Simulation summary

| compound | symmetry | method | result |
|---|---|---|---|
| FeGeSbO6 | P-31c | r2SCAN+U | C11 383 GPa; C12 167 GPa; C13 118 GPa; C33 253 GPa; C44 105 GPa; C15 -4.8 GPa |
| VIn2MgO6 | P1, No. 1 | r2SCAN+U | C44 74.1 GPa; C55 65.4 GPa; C66 87.1 GPa; C14 -6.0 GPa; C15 8.6 GPa; C16 5.6 GPa |